Simulation summary

| compound | space group | system | theory | remark | result |
|---|---|---|---|---|---|
| As1 Ir1 Zr1 | P$\bar{4}$3m | - | LDA | - | density of states within about 0.4 eV of the Fermi level 0.548 states/eV per atom |
| Ni1 Pt1 Ru4 | Cm | Cm order with 38% unlike pairs | HSE06 | - | density of states within about 0.4 eV of the Fermi level 0.843 states/eV per atom |
| Au3 Pd4 Ta1 | I4/mmm | - | r2SCAN | doubtful | density of states within about 0.4 eV of the Fermi level 0.422 states/eV per atom |
| Ir3CuZn4 | Cmcm | - | r2SCAN | - | density of states within about 0.4 eV of the Fermi level 0.400 states/eV per atom; energy relative to the I4/mmm order -11.48 meV/atom |
| Hf3 Se3 Te5 Zr1 | P3m1 | at 2 GPa | optPBE-vdW | - | density of states within about 0.4 eV of the Fermi level 0.265 states/eV per atom |
| Ag1 Ge2 Te3 | C2/m | C2/m order | r2SCAN | - | density of states within about 0.4 eV of the Fermi level 0.376 states/eV per atom; energy relative to the Immm order -0.137 meV/atom |
| P1 S2 Y3 | C2/m | C2/m order | vdW-DF2 | - | density of states within about 0.4 eV of the Fermi level 0.381 states/eV per atom |
| Co5 Cu2 Ti7 | P4/mmm | on the lattice of Co5Cu2Al7 | BEEF-vdW | - | density of states within about 0.4 eV of the Fermi level 1.144 states/eV per atom |
| Ga3 Pt5 | Pbam | -2% uniaxial strain along [001] | r2SCAN+SOC | - | density of states within about 0.4 eV of the Fermi level 0.277 states/eV per atom |
| Al2 C1 Cr4 Si1 | P$\bar{6}$m2 | - | PBEsol | - | density of states within about 0.4 eV of the Fermi level 0.907 states/eV per atom; spin polarisation near the Fermi level 5.01 %; largest spin moment on one atom 0.771 μB |
| Li2 Mg1 S6 Y3 | C2/m | - | vdW-DF-cx | - | density of states within about 0.4 eV of the Fermi level 0.223 states/eV per atom |
| Co2 Ga1 Ni1 | P4/mmm | spins up-up-down-down | PBEsol | - | density of states within about 0.4 eV of the Fermi level 1.357 states/eV per atom; largest spin moment on one atom 1.238 μB; energy relative to the parallel start 44.46 meV per Co atom |
| Ag1 Au4 Cd2 In6 Y4 Zn1 | Imm2 | - | HISS | - | density of states within about 0.4 eV of the Fermi level 0.241 states/eV per atom |
| Cu1 Np1 Te2 | P2$_1$/c | - | LDA+SOC | - | density of states within about 0.4 eV of the Fermi level 1.532 states/eV per atom; largest spin moment on one atom 3.440 μB; largest orbital moment on one atom, in size 3.648 μB |
| URh2Ge2 | I4/mmm | - | HISS | - | density of states within about 0.4 eV of the Fermi level 0.310 states/eV per atom; largest spin moment on one atom 2.071 μB |
| W3MoGe2Si6 | Pm | +3% uniaxial strain along [010] | AM05 | - | density of states within about 0.4 eV of the Fermi level 0.161 states/eV per atom |
| Ba3Au2Zn2P4 | P-3m1 | -1% biaxial strain in the (0001) plane | optPBE-vdW | - | density of states within about 0.4 eV of the Fermi level 0.170 states/eV per atom; mean in-plane stress, positive in tension -1.111 GPa |
| TaMo2PtSe8 | P2/m | - | rev-vdW-DF2 | - | density of states within about 0.4 eV of the Fermi level 0.609 states/eV per atom |
| Fe11 Si5 | Pm$\bar{3}$m | - | PBEsol+SOC | - | density of states within about 0.4 eV of the Fermi level 0.812 states/eV per atom; largest spin moment on one atom 2.554 μB; largest orbital moment on one atom, in size 0.048 μB |
| Ni2BC | P-1 | - | r2SCAN | - | density of states within about 0.4 eV of the Fermi level 0.428 states/eV per atom |
| Al2 B2 In3 N7 | I4mm | at 9 GPa | TPSS | - | density of states within about 0.4 eV of the Fermi level 0.094 states/eV per atom |
| Ga1 Hg1 V1 Zn1 | Pmmm | - | HSE06 | - | density of states within about 0.4 eV of the Fermi level 0.256 states/eV per atom |
| Cd1 Mg3 O6 W1 | R3m | - | PBEsol | - | density of states within about 0.4 eV of the Fermi level 0.414 states/eV per atom |
| ordered HfS$_{1.2}$Te$_{0.8}$ | P3m1 | +2.25% biaxial strain in the (0001) plane, other dimensions held | rev-vdW-DF2 | - | density of states within about 0.4 eV of the Fermi level 0.265 states/eV per atom; energy relative to the unstrained cell 8.950 meV/atom; mean in-plane stress, positive in tension 2.637 GPa |